Simulation summary

bare Mo(110) slab, surface Mo atom (bonded to 10 Mo, and to Si of the adsorbate; level with the adsorbate-free surface's top heavy atom) beside reacted SiF4 (split into F3Si (on Mo) and F (on Mo)), adsorption density 0.89 nm⁻² | RPBE ΔSCF on r2SCAN+rVV10 geometries (remark: its lab check passed, but had no case like this; other products may be lower) | core-level Mo 3d5/2 binding energy (from the Fermi level, calibrated to one measured line) 227.49 eV | core-level Mo 3d5/2 binding-energy shift (relative to the substrate's own line) -0.40 eV